Calculated properties

CrZnScO4 (space group #74), V_Sc^{0} center, 28 atoms/cell / optB88-vdW (remark: doubtful) / net spin moment of the cell 0.053 μB / largest spin moment on one atom 2.095 μB
AlGaHf (space group #129) / AM05 / density of states within about 0.4 eV of the Fermi level 0.401 states/eV per atom
Pd6Ca2Sb (100) surface (space group #12), slab thickness = 4.7 Å / DFT (r2SCAN) / mean distance to the nearest neighbour 2.655 Å / distance between the film's outermost nuclei 2.612 Å / shortest distance between two atoms 2.571 Å
YNiAu (space group P21/c), (001) surface, 10.3 Å film / DFT-LDA (remark: doubtful: it includes the strain energy of another functional's geometry) / surface energy 1.94 J/m2